Simulation summary

According to optB86b-vdW on r2SCAN geometries, Ca on Ni's site in NiSi2 (Fm-3m) (rich limits set by the pure elements or spontaneous vacancies, ignoring other compounds) (remark: not checked against measurements) has a heat of solution of bulk calcium at the Ni-rich limit of 5.02 eV and a heat of solution of bulk calcium at the Si-rich limit of 4.03 eV.
At the DD-PBE0 on HSE06 geometries level, scandium substituting for hafnium paired with a copper interstitial (Sc_Hf–Cu_i) in m-HfO2 (defect charge -1, electron spin 1/2, point symmetry ~C1) (remark: this charge is never the stable one) shows a N↑ − N↓ summed over all Cu atoms of 0.26 electrons, a N↑ − N↓ summed over all Hf atoms of 0.38 electrons, a N↑ − N↓ summed over all O atoms of 0.36 electrons and a N↑ − N↓ summed over all Sc atoms of 0.01 electrons.
According to r2SCAN+rVV10//rev-vdW-DF2, the SiCl3N(CH3)2* → N(CH3)2* + SiCl3* step on the Ni/Si-terminated NiSi(010) slab (bulk axes ordered b < a < c) (remark: not checked against measurements) has a reaction energy with each species adsorbed separately of -1.22 eV.
According to r2SCAN, a Zn atom (bonded to 4 O; 3.00 Å from the defect) at an O vacancy holding one H (charge -1; as H on metal; the missing O was bonded to 1 In and 2 Ga; nearest metals Ga at 1.7 Å, In at 1.8 Å, Ga at 2.1 Å, Ga at 3.0 Å and Ga at 3.5 Å) in a-InGaZnO (In:Ga:Zn = 2:3:1) (remark: not checked against measurements; a learned potential made the glass; the structure isn't a minimum in HSE06; metals trap two of the electrons, and in HSE06 such forms are almost never as stable as charge +1; includes a lasting rearrangement of the glass; without the cell's charged background, about 0.2 eV higher per unit of positive charge; with the core hole its sign may differ) has an initial-state Zn 1s core-level binding energy shift relative to the Zn average in the defect-free film of -0.14 eV and an initial-state chemical shift of the Zn 1s XPS binding energy from the same atom's defect-free value of -0.07 eV.
At the r2SCAN level, a Ga atom (bonded to 4 O; 2.63 Å from the defect) at an O vacancy (charge +2; the missing O was bonded to 3 Ga; nearest metals Ga at 1.9 Å, Ga at 2.6 Å, Ga at 2.8 Å, Ga at 3.0 Å and Ga at 3.0 Å) in amorphous Ga-Zn oxide (Ga:Zn = 5:1) (remark: not checked against measurements; a learned potential made the glass; includes a lasting rearrangement of the glass; without the cell's charged background, about 0.2 eV higher per unit of positive charge; with the core hole its sign may differ) shows an initial-state Ga 1s core-level binding energy shift relative to the Ga average in the defect-free film of 0.22 eV and an initial-state chemical shift of the Ga 1s XPS binding energy from the same atom's defect-free value of 0.18 eV.
At the binary-encounter-Bethe (BEB) theory on Hartree-Fock orbitals with an ωB97M-V threshold level, gaseous InH2(NMe2) (name: (dimethylamido)dihydridoindium) (remark: this method missed its lab check) shows a peak total electron-impact ionisation cross-section of 12.9 Å².
According to r2SCAN ΔSCF on r2SCAN+rVV10 geometries, a surface Co atom (bonded to H and 9 Co, and to O of the adsorbate; 0.1 Å above the adsorbate-free surface's top heavy atom) beside the adsorbed product of the step OMe* → H2C=O* + H* (earlier: OMe is adsorbed alone) on clean Co(0001) (adsorbed at an areal density of 1.19/nm²) (remark: the product may have lower forms; about the mean of a spin-split line) has a cobalt 2p3/2 core-electron binding energy shift (ΔCEBE) from the same level in the substrate of -0.01 eV, an initial-state Co 2p3/2 chemical shift referenced to the substrate signal of -0.09 eV and a screening component of the substrate-referenced cobalt 2p3/2 binding-energy shift of 0.08 eV.
At the HSE06-D3//r2SCAN+rVV10 level, AsH3 adsorbed on a free monolayer of WSe2 (coverage 0.66 per nm², intact) (remark: not checked against measurements) shows a binding energy to the surface (negative if bound) of -0.35 eV.
According to r2SCAN+rVV10, beryllium- and oxygen-doped cubic rocksalt Al0.75Sc0.25N (8.33% of cation sites and 8.33% of anion sites, respectively) (σ = 0, single SQS configuration, Al32Sc12Be4N44O4) has an effective number of nearest neighbors of Al of 5.8, a d_mean(Al), bond length of 2.043 Å, an effective number of nearest neighbors of Sc of 5.9, a d_mean(Sc), bond length of 2.147 Å, an effective number of nearest neighbors of Be of 3.0 and a d_mean(Be), bond length of 1.741 Å.
According to DD-r2SCAN, a native oxygen interstitial (O_i) in hexagonal La2O3 (P-3m1) (μ_tot(q = 0) = 0 μB, μ_tot(q = -1) = 1 μB, q = -1 in a metastable atomic configuration) (remark: one charge is never the lowest (negative U)) has a configuration coordinate displacement ΔQ for the 0/-1 transition of 2.74 amu^½ Å and a maximum atomic displacement between charge states 0 and -1 of 0.10 Å.
According to ωB97X-D3(BJ), the reactant complex of the gas-phase abstraction Rh(MeCp)(chd) + Br → Rh(cyclo[C(CH2)CHCHCHCH])(chd) + HBr (doublet; chd: 1,3-cyclohexadiene) has a length of the C–H bond that is cleaved in the reaction of 1.10 Å, a C-H Mayer bond order (bond broken by the reaction) of 0.95, a Br-H bond distance (bond that forms during the reaction) of 3.05 Å and a Mayer bond order (MBO) of the Br–H bond created during the reaction of 0.00.
At the PBEsol level, the band of the symmetric Ru-C stretch of CH3 bonded to three Ru (one mode per cell) at the reacting site after the step InMe3 → InMe2* + Me* on clean Ru(0001) (simulation cell of 1.0 nm²) (remark: the product may have lower forms) shows a mean bond length ⟨r⟩ of the stretching bonds of 2.238 Å.
According to ωB97X-D3(BJ), the product complex of the vapor-phase ligand redistribution W(CH3)3F3 + Al(CH3)3 → W(CH3)4F2 + Al(CH3)2F (spin multiplicity 1) has an Al-F bond distance (bond that forms during the reaction) of 1.81 Å and a Mayer bond order (MBO) of the Al–F bond created during the reaction of 0.62.
According to DD-PBE0 on HSE06 geometries, scandium substituting for gallium paired with a nitrogen vacancy (Sc_Ga–V_N) in GaN (charge -1, spin 1, about Cs symmetry, nucleus: Sc with 3 N at 2.11 to 2.13 Å, part of the defect and with the most spin) (remark: the ground state is unsure) has a ∫(ρ↑ − ρ↓) dV over the atom's Voronoi cell of 0.478 electrons.
At the ωB97M-V/SMD//B3LYP-D4 level, the aqueous-phase H3PO4 attack that cleaves the Ti–O bond of the Ti-silicate model cluster TiF3-OSi(OH)3 (1 M etchant, 3 more waters treated explicitly, bond from the metal to the incoming group forms first) (remark: this method missed its lab check; the metal has fewer neighbors than in many solids, so may react far more easily than its film; the metal may hold too few waters; ωB97M-V's barriers on metals are below measured ones; forms with a further bridge, which can be much lower, were left out) shows a gas-phase electronic energy component of the Gibbs free energy of activation at 25 °C of 49.4 kJ/mol, an implicit solvation contribution to the free energy barrier at 25 °C of 0.8 kJ/mol, a zero-point correction to the Gibbs free energy barrier at 25 °C of 1.6 kJ/mol, a thermal enthalpy correction to ΔG‡ (excluding ZPE) at 25 °C of -1.2 kJ/mol and an entropy correction (-TΔS) to the Gibbs activation energy at 25 °C of 3.1 kJ/mol.
According to r2SCAN+rVV10, the etch step (*Ge)2GeBr2 + HCl(g) → (*Ge)GeBr2Cl + *GeH (HCl breaking the Ge-Ge back bond; once the site has reacted with 1 Br2) on (111) surface of germanium with one Br atop every top-layer Ge atom (cell area 1.25 nm²) (remark: an adsorbed atom starts beneath the surface; includes the strain of a crowded layer; other bonds change too; the saddle covers only a later part of the step) has a Ge-Cl separation at the saddle point (bond formed in the reaction) of 2.48 Å, a Ge-H separation at the saddle point (bond formed in the reaction) of 1.69 Å, an interatomic Cl-H distance in the activated complex (bond cleaved by the reaction) of 1.77 Å, a Ge-Ge distance at the transition state, a bond that the reaction breaks of 5.70 Å and a lower bound for the TS imaginary mode (magnitude) of 332 cm-1.